- Pd₉AlIn₂ (#71): HSE06 volume 15.5 Å^3/atom
- Ba₂PdAuP₂ (#187), at 2 GPa: rev-vdW-DF2 volume 24.7 Å^3/atom
- Pt₇Pd (#225): PET-OMat-S (machine-learned potential) volume 15.6 Å^3/atom
- La₃CuAl₃Ge₂ (#189): PET-MAD-S 1.6 (machine-learned potential) volume 22.7 Å^3/atom